## Li3Al4AsS6 in R3
r2SCAN meta-GGA results
formation enthalpy: -1.35 eV per atom

## monoclinic AlNiO2 in C2/m
r2SCAN meta-GGA results
formation enthalpy: -2.24 eV per atom

## trigonal Ca3LiMg5P5S in P3m1
HSE06 hybrid DFT results
formation enthalpy: -1.19 eV per atom

## Zn2SnSiN4 in Pc
r2SCAN meta-GGA results
formation enthalpy: -0.52 eV per atom

## hexagonal Mg7N2Sc3 in P6_3/mmc
r2SCAN meta-GGA results
formation enthalpy: -0.74 eV per atom

## orthorhombic C2La in Immm
r2SCAN meta-GGA results
formation enthalpy: -0.35 eV per atom
experiment: C2La (I4/mmm): formation enthalpy = -17 kcal/mol (298 K)

## monoclinic BeCuGaSe3 in Cm
HSE06 hybrid DFT results
formation enthalpy: -0.71 eV per atom

## tetragonal Al5Cu3La2 in P4mm
r2SCAN meta-GGA results
formation enthalpy: -0.46 eV per atom

## tetragonal GaMo2Ti in P4_2/mmc
r2SCAN meta-GGA results
formation enthalpy: -0.24 eV per atom

## LaScSi2O4N2 in C2/c
HSE06 hybrid DFT results
formation enthalpy: -2.72 eV per atom

## alpha-MgH2 in P42/mnm
HSE06 hybrid DFT results
formation enthalpy: -0.22 eV per atom
experiment: formation enthalpy = -76.1 kJ/mol (298 K)

## ScAlO3 in P63/mmc
HSE06 hybrid DFT results
formation enthalpy: -3.42 eV per atom

## tetragonal CTiW7 in P4/mmm
r2SCAN meta-GGA results
formation enthalpy: -0.14 eV per atom

## hexagonal CsF3Mg in P6_3/mmc
HSE06 hybrid DFT results
formation enthalpy: -3.33 eV per atom

## orthorhombic FNO in Pnma
r²SCAN+rVV10 results
formation enthalpy: -0.51 eV per atom

## rhombohedral Be15O16Zn in R3m
r2SCAN meta-GGA results
formation enthalpy: -2.85 eV per atom